| compound | space group | case | theory | volume [Å³ per atom] |
|---|---|---|---|---|
| ScNbOSe3 | C2/m | - | r2SCAN+rVV10 | 18.1 |
| GaHf2O4 | Pc | - | r²SCAN | 12.7 |
| Hg2InSbTe2 | P3m1 | - | r2SCAN+rVV10 | 35.2 |
| BaYGaTe4 | Pnma | - | r²SCAN | 38.7 |
| Ba3SrO3 | Pmmn | - | r²SCAN | 27.7 |
| NaLaFe2O6 | R32 | - | r²SCAN | 10.8 |
| ZnPdV2O6 | C2/m | - | r2SCAN+U | 13.2 |
| CaZrO | I41md | - | r²SCAN | 17.8 |
| Sr3MgSi8 | P-3m1 | - | r²SCAN | 24.1 |
| Li2AgF6 | P2_1/c | - | r²SCAN | 11.6 |
| SrMg5Ge3 | P4/nmm | - | r²SCAN | 23.0 |
| La2Ge2AsN5 | P2_1 | without spin polarization | r²SCAN | 15.8 |
| Ra2Ba4Au3Sb3 | P-3m1 | - | r2SCAN+rVV10 | 35.4 |
| Ga2Ge7 | P-3m1 | - | r²SCAN | 22.9 |
| Zn3CoTaN4 | P1 | - | r²SCAN | 12.8 |
| Cu5Te2F | P-1 | - | r2SCAN+rVV10 | 17.4 |